hexagonal AlNb2V3 [P6_3/mmc], (10-10) facet, 8.4 Å film; PET-MAD-S 1.6 (machine-learned potential); surface energy per unit area 2.57 J/m²
B3InSb3As [Pmm2]; DFT-r2SCAN; density of states within about 0.4 eV of the Fermi energy 0.147 states/eV per atom
orthorhombic As2In4NP [Pmm2], Sn_In center (next to 1 N), 1 in 16; BEEF-vdW (remark: doubtful: it includes the strain energy of another functional's geometry); substitutional energy 0.31 eV
Cd5ZnSe5Te [P1], Cl substituting for Se (site 2 of 5), 1 in 10; DFT-HSE06 (remark: doubtful: it includes the strain energy of another functional's geometry); substitutional energy 1.03 eV
CrB-type YGe [Cmcm]; HSE12s+SOC; calculated electronic band gap 0.00 eV; vs experimental value: band gap = 0 eV (metallic, no gap)
monoclinic CFLaN2 [P2_1/m], (110) facet, 6.3 Å film; rev-vdW-DF2 (remark: doubtful: the cells may differ in a second way, such as a distortion that only some of them made, so their differences needn't come from the stated change); valence band maximum below the vacuum level 5.68 eV
orthorhombic ordered Ta1.5Nb0.5Au [Fmm2]; DFT-r2SCAN; average nearest-neighbor distance around Ta (CN = 5) 2.786 Å
monoclinic Cr3Mn3O8 [C2/m]; DFT-r2SCAN (remark: not the ground state); cell parameter a 10.38 Å; cell parameter along the b axis 5.963 Å; lattice parameter c 5.918 Å
hexagonal Ag2Al3La [P6/mmm], neutral Al_Ag center, 36-atom cell; DFT-r2SCAN; density of states within about 0.4 eV of the Fermi energy 0.325 states/eV per atom
orthorhombic Hf5Ru6Ta [Immm], (001) facet, 20.3 Å film; DFT-HSE06; density of states within about 0.2 eV of the Fermi energy 0.368 states/eV per atom
cubic Al2Pd [Fm-3m], Pb_Al center, 1 in 32; DFT (LDA) (remark: doubtful); density of states within about 0.4 eV of the Fermi energy 0.334 states/eV per atom
orthorhombic AlAs3In2 [C222_1]; DFT-r2SCAN; cell parameter a 5.967 Å; cell parameter along the b axis 17.82 Å; lattice parameter c 5.960 Å